Calculated properties

When a film with its surfaces parallel to the (110) planes of CoGaGe (approximately 10 Å thick, indexed in the unit cell of the ordered structure) is calculated with DFT-r2SCAN, the work function is 4.7 eV.
We ran DFT-PBEsol on Zr3GaO (100) (Cmcm, orthorhombic) (t_film = 6.9 Å) and found that its surface energy σ is 2.0 J m⁻².
When cadmium at the zinc position (site 4 of 5) in ZnO (zinc(II) oxide) (P3m1, trigonal) (on 1 of 15 sublattice sites) is calculated with DFT-r2SCAN, the energy of substitution is 1.1 eV.
When a neutral missing lithium atom in Fr2LiInCl6 (Fm-3m, cubic) (cell size N_atoms = 40) is calculated with DFT-r2SCAN, the mean radial shift ⟨Δr⟩ of the defect's first neighbours (negative if inward) is 0.088 Å and the maximum host-atom displacement is 0.088 Å.